Calculated properties

With r2SCAN with HSE06 band edges, we obtain for Ru2Si on Si(001), with segregated Li (remark: this method failed its lab check) a barrier height ΦBn of 0.68 eV and a barrier height ΦBp of 0.44 eV. With r2SCAN with HSE06 band edges, we obtain for CrB/GaN(0001) (remark: this method failed its lab check) a barrier height ΦBn of 0.72 eV and a barrier height ΦBp of 2.43 eV. Calculations on a Ni(111) coating on LaOCl(001) with r2SCAN+rVV10 with HSE06 band edges yield a barrier height ΦBn of 1.77 eV. With r2SCAN with HSE06 band edges, we obtain for Pd₃B/4H-SiC(0001̄) (remark: this method failed its lab check) a barrier height ΦBn of 1.36 eV and a barrier height ΦBp of 1.78 eV.